{"compound": "magnesium manganese arsenide (MgMn6As4)", "space_group": "P-6m2", "method": "r2SCAN meta-GGA", "magnetisation [T]": 0.032, "spin polarisation at Fermi level [%]": 2}
{"compound": "sodium lithium ytterbium fluoride (NaLiYb2F8)", "space_group": "Cmcm", "method": "r2SCAN meta-GGA", "magnetisation [T]": 0.16}